Task: estimate the PBE+D3(BJ) result for PbGa₄Te₇ (P3̄m1) (-4.5% biaxial strain in the (0001) plane).
Answer: lattice constant a 3.944 Å, lattice constant c 23.40 Å, density 7.267 g/cm³, mean distance to the nearest neighbour 2.810 Å, shortest distance from Te to its first shell of neighbours 2.717 Å and longest distance from Te to its first shell of neighbours 3.168 Å

Q: What does PBE+D3(BJ) give for TaMoS₄ (P6̄m2) (-1.5% biaxial strain in the (0001) plane)?
A: The lattice constant a is 3.179 Å, the lattice constant c is 12.04 Å, the density is 6.384 g/cm³, the mean distance to the nearest neighbour is 2.422 Å, the shortest distance from Ta to its first shell of neighbours is 2.441 Å and the longest distance from Ta to its first shell of neighbours is 2.441 Å.

Q: What does rev-vdW-DF2 give for WTaSe₃Te (P3m1) (-2.4% biaxial strain in the (0001) plane)?
A: The lattice constant a is 3.351 Å, the lattice constant c is 13.33 Å, the density is 9.342 g/cm³, the mean distance to the nearest neighbour is 2.595 Å, the shortest distance from Se to its first shell of neighbours is 2.546 Å and the longest distance from Se to its first shell of neighbours is 2.589 Å.

Q: What does DFT (PBE) give for ordered Sn₀.₅Ge₀.₅Se₂ (Cmmm)?
A: The lattice constant a is 8.993 Å, the lattice constant b is 9.048 Å, the lattice constant c is 3.926 Å, the density is 5.272 g/cm³ and the mean distance to the nearest neighbour is 2.628 Å.

Q: What does DFT (PBE) give for NiMoP₂ (P6₃/mmc) (+2.4% uniaxial strain along [0001])?
A: The lattice constant a is 3.324 Å, the lattice constant c is 11.44 Å, the density is 6.572 g/cm³, the mean distance to the nearest neighbour is 2.356 Å, the shortest distance from P to its first shell of neighbours is 2.317 Å and the longest distance from P to its first shell of neighbours is 2.474 Å.

Task: estimate the DFT (PBEsol) result for LiNaO (P4/nmm).
Answer: lattice constant a 3.364 Å, lattice constant c 5.340 Å, density 2.524 g/cm³, mean distance to the nearest neighbour 2.116 Å, shortest distance from Na to its first shell of neighbours 2.366 Å and longest distance from Na to its first shell of neighbours 2.974 Å

Task: estimate the r2SCAN meta-GGA result for Ti₃ZrNb₂N₆ (P3m1) (at 12 GPa).
Answer: lattice constant a 3.030 Å, lattice constant c 15.05 Å, density 7.004 g/cm³, mean distance to the nearest neighbour 2.129 Å, shortest distance from Ti to its first shell of neighbours 2.088 Å and longest distance from Ti to its first shell of neighbours 2.129 Å

Q: What does DFT (PBE) give for La₂NiIn₅Ga₅ (I4̄m2) (+0.8% biaxial strain in the (001) plane)?
A: The lattice constant a is 4.648 Å, the lattice constant c is 28.96 Å, the density is 6.683 g/cm³, the mean distance to the nearest neighbour is 2.775 Å, the shortest distance from Ni to its first shell of neighbours is 2.636 Å and the longest distance from Ni to its first shell of neighbours is 2.638 Å.

Q: What does PBE+D3(BJ) give for TiF₂Br₂ (Cmmm) (+1% biaxial strain in the (010) plane)?
A: The lattice constant a is 3.949 Å, the lattice constant b is 15.98 Å, the lattice constant c is 3.944 Å, the density is 3.277 g/cm³, the mean distance to the nearest neighbour is 2.144 Å and the shortest distance from Br to its first shell of neighbours is 2.401 Å.

In experiments on AgO4I (I41/a), the density is 5.57 g/cm³.
Task: estimate the PBE+D3(BJ) result for AgO₄I (I4̄2m).
Answer: lattice constant a 5.220 Å, lattice constant c 7.124 Å, density 5.112 g/cm³, mean distance to the nearest neighbour 1.915 Å, shortest distance from O to its first shell of neighbours 1.811 Å and longest distance from O to its first shell of neighbours 1.811 Å

Q: What does DFT (PBEsol) give for Pb2SnS2Te (Immm)?
A: The lattice constant a is 4.246 Å, the lattice constant b is 6.049 Å, the lattice constant c is 12.74 Å, the density is 7.357 g/cm³, the mean distance to the nearest neighbour is 2.939 Å and the shortest distance from Sn to its first shell of neighbours is 2.910 Å.

Q: What does DFT (PBEsol) give for Ti₃NiSi₄ (Pm)?
A: The lattice constant a is 4.941 Å, the lattice constant b is 3.873 Å, the lattice constant c is 5.899 Å, the density is 4.752 g/cm³, the mean distance to the nearest neighbour is 2.428 Å and the β of the conventional cell is 103.1 °.

Task: estimate the DFT (PBE) result for Nb₃V₃Ru₂ (R3m).
Answer: lattice constant a 4.409 Å, lattice constant c 21.64 Å, density 8.666 g/cm³ and mean distance to the nearest neighbour 2.655 Å

Task: estimate the DFT (PBE) result for MgMn₂Se₃ (Cmcm) (+1.5% biaxial strain in the (001) plane).
Answer: lattice constant a 3.878 Å, lattice constant b 20.18 Å, lattice constant c 6.228 Å, density 5.058 g/cm³, mean distance to the nearest neighbour 2.714 Å and shortest distance from Se to its first shell of neighbours 2.701 Å

Measurements on MgLa4Co (F-43m) find a = 14.284 Å (Gd4RhIn type).
Task: estimate the DFT (PBE) result for MgLa4Co (F-43m).
Answer: lattice constant a 14.21 Å

Task: estimate the DFT (PBEsol) result for ordered InP₀.₆As₀.₄ (R3m) (at 6 GPa).
Answer: lattice constant a 4.102 Å, lattice constant c 50.27 Å, density 5.556 g/cm³, mean distance to the nearest neighbour 2.496 Å, shortest distance from As to its first shell of neighbours 2.540 Å and longest distance from As to its first shell of neighbours 2.559 Å